Simulation summary

| formula | system | functional | remark | result |
|---|---|---|---|---|
| V_Si near the interface of Si$_{0.75}$Ge$_{0.25}$ grown pseudomorphically on Si(001) | 4.8 Å into the Si0.75Ge0.25 from interface 1, at a site bonded to 4 Si | HSE06 hybrid DFT | one site in one model; the defect moves or rebonds away from this site | net spin moment (charge state +2) 0.00 μB; shortest distance across the vacancy, Si-Si (charge state +2) 2.34 Å |
| (0001)-oriented wurtzite Al$_{0.67}$Sc$_{0.33}$N between short-circuited titanium-terminated TiN(111) electrodes | 8 cation planes thick, ordered alloy with zigzag chains of the rarer cation, rock-salt TiN strained to fit the film, abrupt single-domain model, with 1 N added for each outermost cation at its top interface, polarized toward the top interface | RPBE on r²SCAN+rVV10 geometries | not checked against measurements; the electrode is strained by up to 5.6% | out-of-plane electric field in the film (negative if it opposes the polarization) 7.3 MV/cm |